SrTa₂O₆(010) (space group #12), slab thickness = 5.8 Å
functional: HSE06
E_vac − E_CBM: 1.88 eV

Nb₄InC₂Se(112̄0) (space group #187), slab thickness = 8.1 Å
functional: HSE06
theoretical band gap E_g: 0.00 eV

Y₄BiTe₃(100) (space group #139), slab thickness = 15.3 Å
functional: HSE06
remark: doubtful: it includes the strain energy of another functional's geometry
γ_surf: 0.38 J/m^2

NiAgCu2Al6 (space group P3m1), (11-20) surface, 4.1 Å film
functional: HSE06
electronic DOS in a window of about ±0.2 eV centered on the Fermi energy: 0.278 states/eV per atom

ZnGeAs₂ (space group #115), Ge-site Bi, 1 of 8 replaced
functional: PET-OMAD-S (machine-learned potential)
substitutional energy: 0.85 eV

CrHfAs₂ (space group #164)
functional: PBEsol
electronic DOS in a window of about ±0.4 eV centered on the Fermi energy: 0.482 states/eV per atom
largest atomic spin magnetic moment: 2.565 Bohr magnetons

NbTi₂SnS₈ (space group #5), Ti-site Zr (site 1 of 2), 1 of 8 replaced
functional: r2SCAN+D3(BJ)
substitutional energy: -0.74 eV

CrNi₅C₂N₂ (space group #8)
functional: SevenNet-0 (machine-learned potential)
remark: doubtful: it relaxed to a cell whose proportions differ from the given one's by over 8%
arithmetic mean of the Voigt and Reuss shear moduli: 26.95 GPa
Hill Young's modulus E_H: 76.68 GPa
maximum zone-centre phonon frequency ω_max of the modelled cell: 682.2 cm⁻¹
energy of mixing ΔE_mix (reference states: Cr₃CN and Ni₃CN, both in space group Cmcm): -139.5 meV per atom
polycrystalline Poisson's ratio ν (Hill average): 0.423
polycrystalline longitudinal sound velocity: 5.356 km/s

ordered Ga₀.₆₂₅Al₀.₃₇₅As₀.₇₅Sb₀.₂₅ (space group #6), neutral As vacancy (site 6 of 6), supercell of 32 atoms
functional: AM05
remark: doubtful
total spin moment m_s of the cell: 0.332 Bohr magnetons
largest atomic spin magnetic moment: 0.040 Bohr magnetons

VMo₄Ir₅(101) (space group #123), slab thickness = 10.8 Å
functional: r²SCAN
⟨d_NN⟩: 2.617 angstrom
separation of the film's two opposite outermost atomic planes: 10.14 angstrom
minimum nearest-neighbour distance: 2.503 angstrom

Ba₂In₃Bi₂, thin (100)-oriented layer, around 12 Å in thickness, indices relative to the ordered structure's axes, outermost Bi exchanged for As
functional: PBEsol
remark: doubtful
electronic DOS in a window of about ±0.2 eV centered on the Fermi energy: 0.405 states/eV per atom

Rh4Zn3Sb (space group I4/mmm), Cd substituting for Sb, 1 in 4
functional: MS1
remark: doubtful: it includes the strain energy of another functional's geometry
substitutional energy: 1.28 eV

WP₂(010) (space group #12), slab thickness = 4.7 Å
functional: r²SCAN
vacuum work function: 4.98 eV

ScPdGa(112̄0) (space group #187), slab thickness = 10.9 Å
functional: MACE-MPA-0 (machine-learned potential)
γ_surf: 1.32 J/m^2

cubic perovskite CsSrF₃, Sr-site Ba, 1 of 8 replaced
functional: r2SCAN+D3(BJ)
substitutional energy: 0.76 eV

Ag2CuSbS4 (space group I-42m), Te substituting for S, 1 in 16
functional: HSE06
substitutional energy: 0.46 eV